PBEsol predicts that a neutral Zr vacancy (9-fold site) in ZrRuSi [Cc] (36-atom cell, from the pure elements) has a formation energy E_f of 4.07 eV.
rev-vdW-DF2 predicts that Pd2CuAl [I4/mmm] (remark: doubtful: it includes the strain energy of another functional's geometry) has an E_f of -0.63 eV per atom.
r²SCAN+rVV10 predicts that a neutral Ti vacancy (14-fold site) in Ti4N [Cmmm] (30-atom cell) has a near-Fermi-level density of states (DOS, window half-width ≈ 0.4 eV) of 0.830 states/eV per atom.
TASK gives MgAgInSe3(010) surface [Cm, monoclinic] (4.2 Å thin film) an E_vac − E_VBM of 5.85 eV.